{"compound": "gaseous TeH", "system": "name: tellurium monohydride", "method": "binary-encounter-Bethe (BEB) theory on Hartree-Fock orbitals with an ωB97M-V threshold", "remark": "not checked against measurements", "kiz (Maxwellian, Te = 2 eV) [m³/s]": 4.4e-16, "kiz (Maxwellian, Te = 3 eV) [m³/s]": 2.8e-15, "kiz (Maxwellian, Te = 5 eV) [m³/s]": 1.4e-14, "kiz (Maxwellian, Te = 10 eV) [m³/s]": 5.7e-14}
{"compound": "Sn(NMe2)4 adsorbed on α-quartz SiO2(0001) with 9.7 geminal silanols per nm²", "system": "coverage 0.70 per nm², reacted: SnC8H26N4 (with H2 from the surface, on O)", "method": "HSE06-D3//r2SCAN+rVV10", "remark": "the same calculation in r2SCAN+rVV10 missed its lab check; other products may be lower", "reactive adsorption energy E_ads vs. gas-phase adsorbate (more negative = stronger binding) [eV]": -1.76}
{"compound": "CH2CHI/Ir(111) adsorption system", "method": "RPBE//rev-vdW-DF2", "remark": "the same calculation in rev-vdW-DF2 missed its lab check on binding energies; some starts fell apart, so it may be short-lived", "harmonic ΔG_ads at 200 °C, 10 Pa [eV]": 0.70, "harmonic ΔG_ads at 300 °C, 10 Pa [eV]": 0.98, "harmonic ΔG_ads at 400 °C, 10 Pa [eV]": 1.26}
{"compound": "(31-41) twin in hexagonal close-packed titanium", "method": "DFT (r2SCAN)", "remark": "not checked against measurements; r2SCAN puts another bulk phase lower; the work of separation may be too high; may not be converged; may depend on the cell's size; the boundary is a wide layer", "work of separation per unit area [J/m^2]": 3.65}
{"compound": "half-OH, half-H terminated Si(100)-(2×1) surface (one of each per dimer, every OH on the same side of the row) with F in place of 0.8 OH per nm²", "system": "reaction OH(surface) + HF(g) → F(surface) + H2O(g), periodic surface cell, 1.18 nm² in area", "method": "rev-vdW-DF2//r2SCAN+rVV10", "remark": "r2SCAN+rVV10 missed its lab check on metals", "mean ΔE_rxn from zero up to this coverage [eV]": -0.33}
{"compound": "orthorhombic In2IrBa", "space_group": "No. 63", "system": "r²SCAN geometry, a < c < b setting", "method": "r2SCAN + SOC", "ballistic conductance per unit area across the (111) plane [×10¹⁵ S/m²]": 0.371}
{"compound": "pristine Ta(110)", "system": "HfCl4 adsorbed, 1.23 nm² of surface per supercell", "method": "transition-state theory on rev-vdW-DF2//r2SCAN+rVV10", "remark": "this method missed its lab check on desorption", "Arrhenius E_des for intact molecular desorption at 250 °C [eV]": 2.64, "log10 of the first-order rate constant for molecular desorption in s⁻¹ at 150 °C": -14.0, "log10 of the first-order rate constant for molecular desorption in s⁻¹ at 250 °C": -8.0, "log10 of the first-order rate constant for molecular desorption in s⁻¹ at 350 °C": -3.9, "log10 of the first-order rate constant for molecular desorption in s⁻¹ at 450 °C": -1.0}
{"compound": "β-ZrF4 (-111) surface", "system": "reaction Zr* + 4 F* + 3 Sn(acac)2(g) → Zr vacancy + ZrF(acac)3(g) + 3 SnF(acac)(g) at a top Zr atom (originally bonded to 6 F), periodic surface cell, 1.80 nm² in area", "method": "RPBE//r2SCAN+rVV10", "remark": "r2SCAN+rVV10 missed its lab check on which materials etch", "overall reaction energy, normalized per atom removed [eV]": -0.11}